compound	system	method	remark	log10 of the ratio of the uptake rate on Ru(0001) to that on SiOCH at 150 °C	log10 of the ratio of the uptake rate on Ru(0001) to that on SiOCH at 250 °C
bare Ru(0001) against SiOCH (modelled by methylated amorphous SiO2 with 2.8 Si-CH3 and 1.4 OH per nm²)	initial uptake of tricarbonyl(1,3-cyclohexadiene)ruthenium after the inhibitor butylphosphonic acid (100 Pa; a full layer wherever it stays), precursor partial pressure 10 Pa	transition-state theory on rev-vdW-DF2//r²SCAN+rVV10 (no better than guessing on published processes)	this method missed its lab check on sticking probabilities; first steps on ideal surfaces, not a film's selectivity; one patch of a glass that a learned potential made; the slab may have a lower form; this approach missed its lab check on selectivity; uptake on Ru(0001) is rough; uptake on SiOCH may be too high	-46.8	-38.2